Computed values

| crystal | symmetry | method | remark | excess enthalpy over a mechanical mixture of Pm-3 Zr6AuSn and Pm-3 Hf6AuSn [meV atom⁻¹] |
|---|---|---|---|---|
| Hf3Zr3AuSn | R3 | optB88-vdW | doubtful: it includes the strain energy of another functional's geometry | 3.486 |